crystal & space group & case & theory & remark & conduction-band effective mass [mₑ] \\
\hline
ZnCd$_2$WN$_4$ & #7 & - & r2SCAN & - & 0.76 \\
double perovskite LiLa$_2$RuO$_6$ & - & - & TPSS & - & 1.49 \\
CdZnSn$_2$O$_6$ & #146 & -0.5% isotropic strain within the (0001) plane & PBE & - & 0.17 \\
InGaAlP$_3$ & #21 & - & PBEsol & doubtful & 0.20 \\